{"compound": "Cu2MnIn", "space_group": "Fm-3m", "method": "DFT (r2SCAN)", "interband ε2 (3 eV)": 11, "interband ε2 (5 eV)": 8.4}
{"compound": "Ba2Au5Ge", "space_group": "Imm2", "method": "DFT (r2SCAN)", "interband ε2 (0.5 eV)": 34, "interband ε2 (0.75 eV)": 50, "interband ε2 (1 eV)": 33, "interband ε2 (1.25 eV)": 22, "interband ε2 (1.5 eV)": 15, "interband ε2 (2 eV)": 11}
{"compound": "HfZrIrCu", "space_group": "F-43m", "method": "DFT (r2SCAN)", "interband ε2 (3 eV)": 6.8, "interband ε2 (5 eV)": 13}
{"compound": "SrAu4Ge2", "space_group": "C2/m", "method": "DFT (r2SCAN)", "interband ε2 (3 eV)": 11, "interband ε2 (5 eV)": 6.3}